{"formula": "Mn-Fe-Co compound MnFeCo₆", "sg": "P4/mmm, No. 123", "case": "biaxially strained by +2.4% in the (100) plane", "xc": "PBEsol", "cell length c [angstrom]": 7.091, "mass density [g/cc]": 9.051, "avg. NN distance rNN [angstrom]": 2.438, "shortest bond length from Fe to its first coordination sphere [angstrom]": 2.452, "distance from iron to the furthest atom in its first coordination sphere [angstrom]": 2.525, "strain along the (100) plane normal [%]": -2.130}
{"formula": "Sc₂Pt₈GaSb (scandium platinum gallium antimonide)", "sg": "R3m, No. 160", "xc": "PBEsol", "remark": "doubtful", "cell length c [angstrom]": 26.09}
{"formula": "ordered Sn₀.₅Si₀.₅C", "sg": "P4̄m2, No. 115", "case": "biaxially strained by +0.5% in the (100) plane", "xc": "PBEsol", "cell length c [angstrom]": 4.742, "mass density [g/cc]": 5.461, "avg. NN distance rNN [angstrom]": 1.986, "shortest bond length from Si to its first coordination sphere [angstrom]": 1.930, "distance from silicon to the furthest atom in its first coordination sphere [angstrom]": 1.936, "strain along the (100) plane normal [%]": -0.196}
{"formula": "Ga₂NAs", "sg": "P3m1, No. 156", "case": "biaxially strained by +0.5% in the (101̄0) plane", "xc": "PBE", "cell length c [angstrom]": 6.128, "mass density [g/cc]": 5.417, "avg. NN distance rNN [angstrom]": 2.119, "shortest bond length from Ga to its first coordination sphere [angstrom]": 1.975, "distance from gallium to the furthest atom in its first coordination sphere [angstrom]": 2.168, "strain along the (101̄0) plane normal [%]": -0.389}
{"formula": "PbTiO₃ (lead titanium oxide)", "sg": "P4mm, No. 99", "case": "biaxially strained by +3.6% in the (100) plane", "xc": "LDA", "cell length c [angstrom]": 4.174, "mass density [g/cc]": 7.983, "avg. NN distance rNN [angstrom]": 1.989, "shortest bond length from Pb to its first coordination sphere [angstrom]": 2.467, "distance from lead to the furthest atom in its first coordination sphere [angstrom]": 2.797, "strain along the (100) plane normal [%]": -2.424, "expt.": "unstrained PbTiO3 (P4mm): density 7.9 g/cm³ (single crystal); unstrained PbTiO3 (tetragonal, P4mm): a = 3.902, c = 4.147 Å"}
{"formula": "HfV₂H₄ (hafnium vanadium hydride)", "sg": "I4₁/a, No. 88", "case": "biaxially strained by +1% in the (100) plane", "xc": "PBE", "cell length c [angstrom]": 7.910, "mass density [g/cc]": 8.145, "avg. NN distance rNN [angstrom]": 1.837, "shortest bond length from Hf to its first coordination sphere [angstrom]": 2.040, "distance from hafnium to the furthest atom in its first coordination sphere [angstrom]": 2.050, "strain along the (100) plane normal [%]": -1.025}
{"formula": "low cristobalite (SiO₂)", "xc": "PBEsol", "remark": "doubtful", "cell length c [angstrom]": 7.036, "expt.": "a = 4.969, c = 6.925 Å (α-cristobalite)"}
{"formula": "HfTa2S5Se", "sg": "P3m1", "xc": "PBE+D3(BJ)", "remark": "doubtful", "cell length c [angstrom]": 17.47}
{"formula": "soda niter (NaNO₃)", "xc": "PBEsol", "remark": "doubtful", "cell length c [angstrom]": 16.44, "expt.": "a = 5.07, c = 16.82 Å (calcite type, 298 K)"}
{"formula": "AlB2-type ScB₂", "sg": "P6/mmm, No. 191", "case": "ε_[112̄0] = -1%, uniaxial", "xc": "PBEsol", "cell length c [angstrom]": 3.490, "mass density [g/cc]": 3.778, "avg. NN distance rNN [angstrom]": 2.028, "shortest bond length from Sc to its first coordination sphere [angstrom]": 2.501, "distance from scandium to the furthest atom in its first coordination sphere [angstrom]": 2.511, "mean transverse strain ε_trans [%]": 0.112, "expt.": "unstrained ScB2 (hexagonal, P6/mmm): a = 3.146, c = 3.518 Å, density 3.67 g/cm³"}
{"formula": "MgCdZnO₃ (magnesium cadmium zinc oxide)", "sg": "P3̄m1, No. 164", "case": "biaxially strained by +1% in the (112̄0) plane", "xc": "PBEsol", "cell length c [angstrom]": 15.55, "mass density [g/cc]": 6.418, "avg. NN distance rNN [angstrom]": 2.166, "shortest bond length from Zn to its first coordination sphere [angstrom]": 2.137, "distance from zinc to the furthest atom in its first coordination sphere [angstrom]": 2.210, "strain along the (112̄0) plane normal [%]": -0.860}
{"formula": "ordered Mg₀.₅Hg₀.₅Se", "sg": "R3m, No. 160", "case": "biaxially strained by +1% in the (101̄0) plane", "xc": "LDA", "cell length c [angstrom]": 20.69, "mass density [g/cc]": 5.890, "avg. NN distance rNN [angstrom]": 2.580, "shortest bond length from Hg to its first coordination sphere [angstrom]": 2.630, "distance from mercury to the furthest atom in its first coordination sphere [angstrom]": 2.642, "strain along the (101̄0) plane normal [%]": -1.113}